monoclinic Ni3In2Te2 in C2/m
functional: PET-OMat-S (machine-learned potential)
Hill shear modulus: 30.00 GPa
Young's modulus (Voigt–Reuss–Hill average): 79.27 GPa
Voigt-Reuss-Hill Poisson ratio ν_VRH: 0.321
polycrystalline longitudinal sound velocity: 3.788 km/s
transverse sound velocity vt of the polycrystalline aggregate: 1.944 km/s
θD^el: 239.8 K

hexagonal Zr3Ti3Sn2Si in P-62m
functional: PET-OMat-S (machine-learned potential)
Hill shear modulus: 64.12 GPa
Young's modulus (Voigt–Reuss–Hill average): 161.5 GPa
single-crystal elastic constant C11: 188.9 GPa
single-crystal elastic constant C12: 72.99 GPa
single-crystal elastic constant C13: 79.57 GPa
single-crystal elastic constant C33: 167.3 GPa